DFT results

With GFN1-xTB (tight binding), we obtain for 4H-SiC (+2.4% [1-100] uniaxial strain) a calculated min. direct gap of 3.067 eV. Measurements on unstrained SiC (cubic, F-43m) find a smallest direct gap of 6.0 eV (300 K).
With DFT (LDA), we obtain for RuCoAl [I4mm, No. 107] a net magnetic moment μ of 0.60 μB per atom.